Calculated properties

| formula | symmetry | case | expt. | theory | ionization energy [eV] |
|---|---|---|---|---|---|
| (100)-oriented alpha-cristobalite silicon(IV) oxide surface | - | 12.7 Å slab | SiO2 (amorphous): ionisation energy 9.4 eV | PBE0@PBE | 8.7 |
| (101̄0)-oriented 2H-gallium monophosphide surface | - | 16.8 Å slab | GaP (F-43m): ionisation energy 5.86 eV | revPBE | 5.1 |
| HfSnO₄ | - | film with its surfaces parallel to the (010) planes, thickness ≈ 7 Å, indexed as {100} in the underlying tetragonal cell, S substituted for the outermost O | - | GGA-PBEsol | 6.7 |
| CdSnO3 | Pnma | (001) surface, 11.1 Å film | - | LAK | 6.9 |
| (101̄0)-oriented layered hexagonal aluminium nitride surface | - | 5.7 Å slab | AlN (P63mc): ionisation energy 9.5 eV (air-exposed epitaxial film, unchanged after sputter and anneal, synchrotron ARUPS) | HSE06@PBE | 5.8 |
| ZnSnO3 | C2/m | (001) surface, 11.8 Å film | - | r²SCAN | 8.0 |
| (100)-oriented InAl₂As₃ surface | I4̄m2, tetragonal | 6.2 Å slab | - | GGA-PBEsol | 5.1 |
| (112̄0)-oriented Cd₂SSe surface | P3m1, trigonal | 4.3 Å slab | - | HSE06@PBE | 6.7 |
| zinc tungsten oxide (ZnWO₄) | P2/c, monoclinic | (001) surface, 7.4 Å slab | - | GGA-PBEsol | 7.6 |
| (010)-oriented Ga₃AlAs₄ surface | Cm, monoclinic | 5.9 Å slab | - | PBE0@PBE | 6.1 |
| (0001)-oriented SrCd₂P₂ surface | P3̄m1, trigonal | 22.0 Å slab | - | PW91 | 4.2 |
| B2NP | R3m | (11-20) surface, 8.7 Å film | - | revPBE | 4.8 |